First-principles data

| crystal | case | functional | remark | Zn 1s binding energy shift in the initial-state approximation, relative to the Zn mean in the pristine film [eV] |
|---|---|---|---|---|
| reduced-density amorphous InGaZnO4 (ρ = 5.24 g cm⁻³) | Zn atom (neighbours O at 1.93, 1.96, 1.96 and 2.11 Å; nearest metal Ga at 2.93 Å), quenched structure 8, no defects | r2SCAN | not checked against measurements; a learned potential made the glass | -0.09 |